Computed values

At the r2SCAN meta-GGA level, AlO₄Re (I4₁md) shows a D_calc of 7.72 g cm⁻³, a formation energy with respect to competing phases of 69 meV/atom and a cohesive energy (E_coh) of 6.06 eV per atom.
According to HSEsol, AuBaP (P6₃/mmc) has a D_calc of 8.16 g cm⁻³ and a formation energy with respect to competing phases of -91 meV/atom.
As measured, FeO (Fm-3m) has a density of 5.8 g/cm³ (293 K). According to r2SCAN+U, FeO (P21/c) has a D_calc of 4.73 g cm⁻³.
In the lab, SrC2 (tetragonal, I4/mmm) shows a density of 3.2 g/cm³. At the DFT (PBEsol) level, strontium dicarbide (SrC₂) (P2) shows a D_calc of 3.72 g cm⁻³ and a formation energy with respect to competing phases of 126 meV/atom.
According to r2SCAN+rVV10, BiIn₃Te₆ (R3̄m) has a D_calc of 6.33 g cm⁻³, a formation energy with respect to competing phases of 101 meV/atom, a cohesive energy (E_coh) of 2.83 eV per atom and a density of states at the Fermi level of 0.38 per eV per atom.
At the r2SCAN meta-GGA level, tetragonal O₃SrTc shows a D_calc of 6.27 g cm⁻³, a formation energy with respect to competing phases of -60 meV/atom and a cohesive energy (E_coh) of 5.74 eV per atom.
According to r2SCAN meta-GGA, BaCoN (Pbcm) has a D_calc of 5.65 g cm⁻³ and a cohesive energy (E_coh) of 4.40 eV per atom.
At the r2SCAN meta-GGA level, Fe₂HfLa (P3m1) shows a D_calc of 8.40 g cm⁻³, a formation energy with respect to competing phases of 279 meV/atom, a cohesive energy (E_coh) of 4.82 eV per atom and a density of states at the Fermi level of 0.78 per eV per atom.